DFT results

ordered Mg0.5Cd0.5Y3Al2 (P4/mmm, tetragonal), 2/2 superlattice / HSE06 / N(E) within ~0.4 eV of EF 0.413 states/eV per atom
LaCaTeSe (P4mm, tetragonal), 4/4 superlattice / HSE12 / N(E) within ~0.4 eV of EF 0.297 states/eV per atom
InSnBi (P3m1) / r2SCAN / N(E) within ~0.4 eV of EF 0.511 states/eV per atom
Co2LaBC (I4mm, tetragonal) / HSE12 / N(E) within ~0.4 eV of EF 0.229 states/eV per atom
SnAuAg2 (P3m1, trigonal) / WC / N(E) within ~0.4 eV of EF 0.323 states/eV per atom
TiNbMoRu4Ag (P4mm), 2 + 2 superlattice / PBEsol / N(E) within ~0.4 eV of EF 0.580 states/eV per atom
NiTi3 (Pm-3n, cubic) / WC / N(E) within ~0.4 eV of EF 1.349 states/eV per atom
VNbTe4 (P-3m1, trigonal), 1/1 superlattice / rev-vdW-DF2 / N(E) within ~0.4 eV of EF 0.771 states/eV per atom / near-EF spin polarization 18.64 % / maximum site-projected spin moment 0.936 μ_B
Ni2SrGe (Pmmn, orthorhombic) / LDA (remark: doubtful: the average over energy may be far from the value at the Fermi level itself, and can even change the other way) / N(E) within ~0.4 eV of EF 0.509 states/eV per atom
SnSb (Pmna, orthorhombic), 2/2 superlattice / LDA / N(E) within ~0.4 eV of EF 0.461 states/eV per atom
IrSnPb (P4/nmm), 1 + 1 superlattice / AM05 / N(E) within ~0.4 eV of EF 0.439 states/eV per atom
Ta2Mo3W3 (Pmmm), 1 + 1 superlattice / v2-sregTM / N(E) within ~0.4 eV of EF 0.448 states/eV per atom